DFT results

| Formula | Symmetry | System | Method | Remark | Result |
|---|---|---|---|---|---|
| reaction Al(N(CH3)2)(EtCp)* → Al(EtCp)* + N(CH3)2* on Al-terminated Ni2Al3(10-11) | - | - | r²SCAN+rVV10//rev-vdW-DF2 | this method puts whole depositions too far uphill | ΔE of reaction with adsorbates at infinite separation 0.00 eV |
| HfO2 | Pca21 | C on O's site next to Zr on Hf's site, charge +1, spin 1/2, on the O site with 4 Hf at a mean 2.18 Å, about C1 symmetry, nucleus: Hf with 6 O at 2.02 to 2.35 Å and 1 C at 2.52 Å, 2.52 Å from the atom with the most spin | DD-PBE0 on HSE06 geometries | the electron may be partly the host's own; the isotropic part lacks core polarization | Hf-177 isotropic HFCC 27.9 MHz; ¹⁷⁷Hf anisotropic hyperfine parameter b (A∥ = a + 2b) 6.92 MHz |
| MoCl$_3$(ads) → MoCl$_2$(ads) + Cl(ads) on Mo$_3$Si(110) (Si termination, Si precoverage 17.7 nm⁻²) | - | periodic surface cell of 1.35 square nanometres | optB88-vdW//rev-vdW-DF2 | the same calculation in rev-vdW-DF2 missed its lab check on clean surfaces' barriers; the surface itself rearranges; an adsorbed state may be short-lived; the search may have missed a lower arrangement of the layer | activation energy from the adsorbed reactant 0.13 eV; reverse activation barrier from the separately adsorbed products 0.76 eV |
| gas-phase ion-pair formation e⁻ + Y(NEtMe)2(OH) → Y(NEtMe)(OH)⁻ + NEtMe⁺ (rearranged) + e⁻ | - | - | r²SCAN-D4//ωB97X-D3(BJ) | not checked against measurements | thermochemical reaction threshold ΔE(0 K) 8.05 eV |